Calculated properties

According to DFT (PBE), the (010) surface of HfTiN (space group Cmmm) (15.1 Å film) has a DOS near EF (about ±0.2 eV) of 0.772 states/eV per atom.
At the DFT (PBEsol) level, a (001)-oriented surface of frohbergite (FeTe2) (5.8 Å film) (remark: doubtful) shows a WF of 4.7 eV.
At the HSE06@PBE level, the (0001) surface of alpha-quartz SiO2 (space group P3221) (9.1 Å film) shows an E_vac − E_VBM of 9.8 eV. Experiment gives SiO2 (amorphous) an ionisation energy of 9.4 eV.
According to DFT (PBEsol), W6Mo (space group C2/m) has a lowest zone-center optical phonon frequency (negative if imaginary) of 100.6 cm⁻¹.
According to PBE+D3(BJ), a neutral N-site vacancy in rock-salt InN (32-atom cell, In-rich) (remark: doubtful: it includes the strain energy of another functional's geometry) has an energy of formation of 1.5 eV.
According to PBE0@PBE, a N substitutional on O (site 1 of 3) in orthorhombic Ta2O5 (space group Cmmm, No. 65) (10% N) has a calculated electronic gap between occupied and empty levels of 2.348 eV, a total magnetization of the cell of 1 μB and a largest atomic spin magnetic moment of 0.272 μB.
According to MEAM (force field), orthorhombic Fe3Co2Ni (space group Cmmm, No. 65) (remark: doubtful: it relaxed to a cell whose proportions differ from the given one's by over 8%) has a lowest zone-center optical phonon frequency (negative if imaginary) of 61.02 cm⁻¹.
According to DFT (PBE), a (010)-oriented surface of orthorhombic ordered NiGe0.5Si0.5 (space group Pmn2_1, No. 31) (5.3 Å film) has an average nearest-neighbor distance of 2.354 angstrom, a film thickness (nucleus to nucleus) of 4.557 angstrom and a smallest interatomic separation of 2.294 angstrom.
According to r2SCAN meta-GGA, a N substitutional on O (next to 3 Mg and 1 Zn) in orthorhombic ordered Mg0.4Zn0.6O (space group Imm2, No. 44) (20% N) has an a-axis length of 3.187 angstrom, a length of lattice vector b of 16.05 angstrom, a unit cell dimension c of 4.722 angstrom, an average nearest-neighbor distance at the 4-coordinate dopant site of 2.031 angstrom and a volumetric strain based on volume per atom of 2.005 %.
According to PET-MAD-S 1.6 (machine-learned potential), trigonal MgCd2SeTe2 (space group P3m1, No. 156) has a V/N of 32 Å^3/atom.
According to PW91, orthorhombic KNaLa2Sn4O12 (space group Pmm2, No. 25) (remark: doubtful: it includes the strain energy of another functional's geometry) has a formation enthalpy of -2.0 eV atom⁻¹.
According to DFT-LDA, monoclinic BaPbS2 (space group P2_1/c, No. 14) has a formation enthalpy of -1.5 eV atom⁻¹.
According to r2SCAN meta-GGA, spinel CdAl2S4 (space group Fd-3m, No. 227) has a volumetric mass density of 3.584 g/cc, an average nearest-neighbor distance of 2.442 angstrom, an a-axis length of 10.30 angstrom and an average distance between S and its 4 nearest neighbours of 2.448 angstrom. In the lab, CdAl2S4 (Fd-3m) shows a density of 3.65 g/cm³ (spinel, metastable high-pressure phase, X-ray density) and a = 10.24 Å (spinel, high-pressure phase made at 4.5 GPa and 400 C).
According to DFT (PBEsol), a Ga substitutional on Sn in orthorhombic ordered Sn0.125Ge0.875 (space group Pmm2, No. 25) (1 in 4) has a DOS near EF (about ±0.4 eV) of 0.115 states/eV per atom.
At the DFT (PBEsol) level, rhombohedral NiO (space group R-3m, No. 166) shows an a-axis length of 2.923 angstrom and a unit cell dimension c of 7.089 angstrom. When NiO (R-3m) is measured, a = 4.18 Å (NaCl type, rhombohedrally distorted).
According to DFT (PBEsol), a Sb substitutional on Ti (site 2 of 2) in monoclinic HfZrTi2O8 (space group Pm, No. 6) (1 in 4) has a total magnetization of the cell of 1 μB and a largest atomic spin magnetic moment of 0.139 μB.
At the PBEsol+D3 level, zinc-blende GaP shows a calculated band-gap energy of 1.5 eV. Experiment gives it a band gap of 2.25 eV (zincblende, indirect).
According to PBE+D4, an ultrathin sheet of monoclinic Bi3SbTe6 (space group Cm, No. 8) (2 layers) (remark: doubtful) has an E_vac − E_VBM of 5.0 eV.
At the WC level, HfZrCo2Ni2Si4 (space group C2/m) shows a DOS near EF (about ±0.4 eV) of 0.655 states/eV per atom.
According to DFT (PBEsol), CoPdNi (space group P3m1) has a DOS near EF (about ±0.2 eV) of 1.210 states/eV per atom, an avg. Fermi velocity vF of 3.052 10⁵ m/s, a spin polarisation of the electronic states near the Fermi level of -71.56 %, a G_VRH of 95.62 GPa, a VRH-averaged elastic modulus E of 249.9 GPa and a C11 of 368.4 GPa.
According to r2SCAN meta-GGA, a (10-10)-oriented surface of hexagonal InAlO3 (space group P6_3/mmc, No. 194) (5.6 Å film) has a surface energy per unit area of 1.0 J m-2.
According to DFT (PBEsol), a (100)-oriented surface of tetragonal InAl2Sb3 (space group I-4m2, No. 119) (4.4 Å film) has an E_vac − E_VBM of 5.0 eV.
At the DFT-LDA level, a (110)-oriented surface of orthorhombic TiSnS4 (space group Imma, No. 74) (5.1 Å film) (remark: doubtful: it includes the strain energy of another functional's geometry) shows a surface energy per unit area of 0.5 J m-2.
At the DFT (PBEsol) level, a (001)-oriented surface of orthorhombic CoB (space group Pnma, No. 62) (3.9 Å film) shows a surface energy per unit area of 3.5 J m-2.